{"compound": "NbPtRu2", "space_group": "P4/mmm, no. 123", "method": "MS-PBEl", "E_form [eV/atom]": -0.47}
{"compound": "BaCoLaO4", "space_group": "I4mm, no. 107", "method": "r2SCAN meta-GGA", "remark": "doubtful: two programs disagree under PBEsol", "length of lattice vector c [Å]": 13.91}
{"compound": "S6Sc3Y", "space_group": "Cm, no. 8", "method": "HSE06+D3(BJ)", "mean atomic volume [Å3/atom]": 21.3}
{"compound": "Pb2Ge2SeSTe2", "space_group": "Pm", "method": "GGA-PBEsol", "E_form [eV/atom]": -0.29}